Simulation summary

* VPtSe2Te2 (P2/m, No. 10): PBE+D3(BJ) cell length a 5.631 Å, unit cell dimension b 3.649 Å, lattice parameter c 6.547 Å, D_calc 8.138 g cm⁻³, avg. NN distance r_NN 2.579 Å, β (conventional cell) 90.46 deg
* W3C (Pnma, No. 62), (010) plane strained biaxially by -2.4%, remaining dimensions unchanged: r2SCAN avg. NN distance r_NN 2.144 Å, shortest W nearest-neighbour distance 2.132 Å, maximum first-shell W–neighbour separation r_max 2.193 Å
* GaNbO4 (Cmmm, No. 65), biaxial ε_∥ = +0.5%, (001) plane: PBE strain energy per atom 0.451 meV/atom, avg. in-plane stress (+ = tension) 1.607 GPa
* HfZrTaN3 (P3m1, No. 156): LDA D_calc 12.40 g cm⁻³, avg. NN distance r_NN 2.207 Å, cell length a 3.146 Å, lattice parameter c 7.697 Å, average Zr-site bond length (6 nearest neighbors) 2.264 Å
* MgTaNbO6 (P-421m, No. 113), (001) plane strained biaxially by -3.6%, remaining dimensions unchanged: PET-OMat-S (machine-learned potential) strain energy per atom 39.23 meV/atom, avg. in-plane stress (+ = tension) -16.13 GPa
* wurtzite GaN (P63mc), +2% uniaxial strain along [1-100]: PBEsol lowest Γ-point phonon frequency excluding acoustic modes (imaginary reported as negative) 137.3 cm-1
* ZrPtS4 (P2/m): rVV10 average Pt-site bond length (6 nearest neighbors) 2.469 Å
* K2TeBrF6 (Fm-3m): r2SCAN ΔE_f -2.13 eV atom⁻¹
* ordered Ge0.5Si2.5N4 (I-4, No. 82), under uniaxial strain of +0.75% in the [110] direction: GFN1-xTB (tight binding) calculated direct gap E_g,dir 3.850 eV
* Ir3MnN (Pm-3m, No. 221): PBE (remark: not the ground state) D(E) averaged from about 0.2 eV below to about 0.2 eV above E_F 0.853 states/eV per atom, spin polarisation in the vicinity of the Fermi level -6.47 %, largest atomic spin magnetic moment 4.103 μB
* C9Si7 (Pm): WC D(E) averaged from about 0.4 eV below to about 0.4 eV above E_F 0.123 states/eV per atom
* ScAsSe2Te (R3m): PBE+D3(BJ) Voigt–Reuss–Hill shear modulus 32.18 GPa, VRH-averaged elastic modulus E 78.36 GPa, elastic modulus C11 99.40 GPa, elastic modulus C12 26.66 GPa, elastic modulus C13 25.97 GPa